Calculated properties

r2SCAN predicts that a Ga vacancy with added 2 H near the interface of SiO2 on the polar faces of GaN (Ga-face GaN(0001)/SiO2, interface no. 1, 3.3 Å on the GaN side) (remark: one site in one model; not checked against measurements) has a passivation reaction energy relative to H2 molecules, with the Fermi level at GaN midgap (negative if exothermic) of -4.86 eV.
rev-vdW-DF2 gives the reaction AlCl2* + NiCl2* → AlCl3* + NiCl* on the Al-terminated NiAl(100) surface (remark: this method puts whole depositions too far uphill) a surface reaction energy ΔE, each adsorbate in its own cell of -0.14 eV.
optB88-vdW//rev-vdW-DF2 predicts that the reaction CoCp(CO)2* → Co(CO)2* + (Cp)* on Co(0001) (remark: this method puts whole depositions too far uphill) has a surface reaction energy ΔE, each adsorbate in its own cell of -0.01 eV.
RPBE on rescaled rev-vdW-DF2 geometries gives substitutional Sb on the Ti site 4.2 Å below the Si-terminated C49-TiSi2(021) surface (setting with a < c < b) (remark: the same calculation in rev-vdW-DF2 missed its lab check on pure metals; the real surface would probably be partly covered by its own adatoms; reference state: metastable, as a structure with a displaced host atom lies over 1 eV lower) a segregation energy E_seg with respect to the same type of site at a depth of 4.5 Å (negative if this site is favoured) of 0.22 eV.
transition-state theory on RPBE with PBEsol's prefactor predicts that a single Ir adatom at a square-microfacet (A-type) step on the Pt(111) surface (remark: the same calculation in r2SCAN+rVV10 missed its lab check on barriers; functionals disagree on its spin) has a Γ_edge per path for hops along the step foot at 25 °C of 9.7e-05 s⁻¹, a Γ_edge per path for hops along the step foot at 100 °C of 0.21 s⁻¹, a Γ_edge per path for hops along the step foot at 250 °C of 1300 s⁻¹ and a Γ_edge per path for hops along the step foot at 400 °C of 160000 s⁻¹.
HISS gives S on O's site near the interface of amorphous Al2O3 on monolayer MoS2 (6.6 Å into the amorphous Al2O3 from interface 1, at a site bonded to 3 Al) (remark: one site in one model; includes a wider rearrangement of the stack; the same calculation in HSE06 missed its lab check) an effective U for charge state +1 of -1.92 eV.
r2SCAN predicts that interstitial Ti in ZrSi2 in Cmcm (remark: not checked against measurements) has a Ti defect formation energy (reference: elemental bulk Ti) of 1.58 eV.
DD-RSH-CAM predicts that interstitial Fe in CuAu-ordered GaAlAs2 in P-4m2 (an ordered alloy) (remark: a lower state may be missing; this method missed its lab check) has a highest stable defect charge state of 2 e and a lowest stable charge state q of 0.00 e.
harmonic transition-state theory on optB88-vdW//rev-vdW-DF2 predicts that the reaction RhCl3* → RhCl2* + Cl* on Rh(111) precovered with 23.8 B per nm² (1.01 nm² cell) (remark: the same calculation in rev-vdW-DF2 missed its lab check on clean surfaces' barriers; the layer has a lower arrangement that the search missed; the saddle has no imaginary mode on a rigid slab; the surface itself rearranges; counts from the reactant's rearranged layer; the saddle is mainly another motion than the bond's breaking; may be too fast, as any rise to the separated fragments isn't counted) has a base-10 logarithm of the reactive sticking coefficient at 300 °C of 0.0.
r2SCAN-D4//ωB97X-D3(BJ) gives the gas-phase reaction Ta(CH3)Cl2I2 + HI → TaCl2I3 + CH4 (remark: the same calculation in ωB97M-V missed its lab check on activation energies) an enthalpic barrier at 298 K from infinitely separated reactants along the singlet reaction path of 27.6 kJ mol⁻¹.
binary-encounter-Bethe (BEB) theory on Hartree-Fock orbitals with an ωB97M-V threshold predicts that gaseous Mg(SMe)2 (name: bis(methanethiolato)magnesium) (remark: this method missed its lab check) has a σ_max (total electron-impact ionization) of 16.8 Å².
r2SCAN gives Sn_i in amorphous Ta2O5 (charge state q = +3, electron chemical potential at midgap, average over the cells' most stable sites) (remark: not checked against measurements; a learned potential made the glass; the glass settled further in some cells) a solution energy with respect to elemental bulk Sn of -0.40 eV and a solution energy relative to a free Sn atom of -3.53 eV.
r2SCAN+rVV10 gives Ge(111), with one H on each top Ge atom, after adsorbing 4.8 HCl per nm² (1.25 nm² cell) (remark: a rebuilt layer, which a real surface needn't reach) a mean net atomic charge (Bader) before modification, surface Ge that gains 1 added H neighbors of 0.13 e, a mean Bader charge of surface Ge bonded to 1 added H, after modification of 0.46 e, a mean Ge–Ge back-bond length before modification, for back bonds that stay intact, surface Ge bonded to 1 of the added H of 2.446 Å and a mean Ge–Ge back-bond length after modification, intact back bonds of surface Ge bonded to 1 added H of 2.434 Å.
ωB97M-V/C-PCM//B3LYP-D4 predicts that the breaking of the Ge-O bond in a cluster model of SiGe oxide, Ge(OH)3-OSiH3, on reaction with HF in the aqueous phase (4 extra explicit H2O, [etchant] = 1 M, associative alternative to the lowest pathway found) (remark: this method missed its lab check) has a Gibbs free energy barrier at 25 °C (largest rise from the reactants or any preceding minimum) of 51.0 kJ mol⁻¹.
transition-state theory on r2SCAN+rVV10 predicts that the reaction SnH4(g) + H* → SnH3* + H2(g) (exchange with a surface group; the molecule's Sn atom gives one of its own H atoms to the leaving group, and takes the surface's) at a surface Si atom at a step's edge on hydrogen-terminated Si(001)-2×1 surface with SB steps in the non-rebonded configuration (4.73 nm² surface cell) (remark: not checked against measurements) has a log10 of the number of barrier crossings per second per free site from the gas at 1 Torr, 400 °C of -9.1, a log10 of the number of barrier crossings per second per free site from the gas at 1 Torr, 600 °C of -5.9, a log10 of the number of barrier crossings per second per free site from the gas at 1 Torr, 800 °C of -3.8, a log10 of the number of barrier crossings per second per free site from the gas at 1 Torr, 1000 °C of -2.4 and a common logarithm of the rate constant in s⁻¹ for the adsorbed reactant to cross the barrier at 400 °C of -1.1.
HISS gives a pair made of a vacant O site and substitutional W on the Hf site (Va(O)–W(Hf)) in monoclinic HfO2 in P21/c, monoclinic (at the O site with 3 Hf neighbors (average distance 2.08 Å), spin moment 2 μB in the -2 charge state and 1 μB in the -3 charge state) (remark: the spin is unsure; the host also self-traps holes; such values missed their lab check) a vertical photoluminescence energy for hole capture at charge -3 of 4.98 eV.
r2SCAN predicts that a Ga atom (bonded to 4 O; 3.88 Å from the defect) at an O vacancy with one H 3.5 Å away (charge -1; as H on metal; the missing O was bonded to 3 In and 1 Zn; the metals nearest to the vacant site are Zn at 1.5 Å, Zn at 1.7 Å, Zn at 1.8 Å, Zn at 2.4 Å and Zn at 3.2 Å) in InGaZnO4 in the amorphous state (remark: not checked against measurements; a learned potential made the glass; metals trap two of the electrons, and in HSE06 such forms are almost never as stable as charge +1; includes a lasting rearrangement of the glass; without the cell's charged background, about 0.2 eV higher per unit of positive charge; with the core hole its sign may differ) has a Ga 1s binding energy shift in the initial-state approximation, relative to the Ga mean in the pristine film of 0.03 eV and a Ga 1s binding energy shift in the initial-state approximation, relative to the same atom without the defect of 0.05 eV.
transition-state theory with Eckart tunneling on PW6B95-D3(BJ)//ωB97X-D3(BJ) gives the gas-phase reaction GeCl2I2 + HI → GeClI3 + HCl (remark: the same calculation in ωB97M-V missed its lab check on rates) a common logarithm of the high-pressure limiting rate coefficient in cm³ molecule⁻¹ s⁻¹ at 100 °C of -31.3, a common logarithm of the high-pressure limiting rate coefficient in cm³ molecule⁻¹ s⁻¹ at 200 °C of -27.6, a common logarithm of the high-pressure limiting rate coefficient in cm³ molecule⁻¹ s⁻¹ at 300 °C of -25.1 and a common logarithm of the high-pressure limiting rate coefficient in cm³ molecule⁻¹ s⁻¹ at 400 °C of -23.4.
r2SCAN predicts that polar o-phase HfO2 (Pca2_1) doped with Ca on 3.12% of cation sites, with 1.56% of the O sites vacant for charge compensation and a further 3.12% vacant uncompensated (cell and ions relaxed to zero stress, single Hf31CaO61 SQS cell, single-domain state, 1 along the long axis, 3 along P measured from the fluorite phase) (remark: not checked against measurements) has an elastic modulus C11 of 359 GPa, an elastic modulus C22 of 384 GPa, an elastic modulus C33 of 380 GPa, an elastic modulus C23 of 128 GPa, an elastic modulus C13 of 110 GPa and an elastic modulus C12 of 142 GPa.
DD-r2SCAN predicts that N on O's site in Cu2O in Pn-3m (net spin 2 μB at charge +1 and 1 μB at charge 0) (remark: the carrier changes its orbital on the way; from an extrapolated curve; such barriers missed their lab check, and real ones can be far lower) has a classical h⁺ capture barrier (CCD curve crossing, q_initial = 0) of 0.01 eV.
ωB97M-V/SMD//B3LYP-D4 gives the intermediate in the aqueous cleavage of the Si-F bond of Si(OH)3-F by OH⁻ (2 further explicit waters, etchant at 1 mol/L, associative path; at this point: adduct) a Si-F Wiberg bond order (bond to the leaving group) of 0.46, a charge of the central Si in Knizia's intrinsic atomic orbital scheme of 1.91 e and an intrinsic atomic orbital (IAO) charge of the departing fluorine of -0.67 e.
r2SCAN predicts that a Zn atom (bonded to 5 O; 3.33 Å from the defect) at an O vacancy holding one H (charge -1; as H on metal; the missing O was bonded to 1 In and 2 Zn; nearest metals Zn at 1.2 Å, In at 1.8 Å, Zn at 2.0 Å, Zn at 3.2 Å and Zn at 3.3 Å) in a-In–Ga–Zn–O with cation ratio In:Ga:Zn = 2:1:3 (remark: such values missed their lab check; a learned potential made the glass; it may ionize in a larger cell; metals trap two of the electrons, and in HSE06 such forms are almost never as stable as charge +1) has a ⁶⁷Zn NQCC (C_Q) of -4.9 MHz and a quadrupole asymmetry parameter η of 0.42.
HISS predicts that an O vacancy near the interface of SiO2 on Si0.5Ge0.5(001) strained to Si (0.9 Å into the Si0.5Ge0.5 from interface 1, total charge 0, reaction: among the atoms of Si-Si + NH3, a step that breaks N-H and forms Si-H) (remark: one path at one site in one model; a more direct path may be much lower; not checked against measurements) has a transition-state energy relative to the isolated neutral site and gas-phase NH3 of 0.22 eV.
TASK on r2SCAN+rVV10 geometries gives FE Hf0.5Zr0.5O2(001) (Pca2_1) between Si-terminated CoSi2(001) plates with no voltage across them (8 cation planes thick, ordered alloy, fluorite-type CoSi2 strained to fit the film, abrupt single-domain model, polarization counted from cubic fluorite, with 1/2 O removed and 1/2 F added for each outermost cation at its top interface, at the bottom electrode) (remark: the same calculation in r2SCAN+rVV10 missed its lab check; the electrode is strained by up to 5.1%; includes any change in the interface's bonding) a ΔφBn on switching P from pointing toward the electrode to pointing away from it of 0.09 eV.